Simulation summary

Calculations on Ba on Sc's site in ScAl7N8 (Cm) (an ordered alloy) with HSE06 yield a minimum Ba–N interatomic distance in charge state +2 of 2.34 Å, a barium displacement from the lattice site in the +2 charge state of 0.04 Å, a minimum Ba–N interatomic distance in charge state +1 of 2.34 Å, a barium displacement from the lattice site in the +1 charge state of 0.21 Å, a minimum Ba–N interatomic distance in charge state 0 of 2.34 Å and a barium displacement from the lattice site in the 0 charge state of 0.24 Å. Calculations on a Ba dopant on a Si site in beta-silicon nitride (P63/m, no. 176) with r2SCAN yield a minimum Ba–N interatomic distance in charge state -1 of 2.44 Å, a barium displacement from the lattice site in the -1 charge state of 2.27 Å, a minimum Ba–N interatomic distance in charge state -2 of 2.43 Å and a barium displacement from the lattice site in the -2 charge state of 2.26 Å.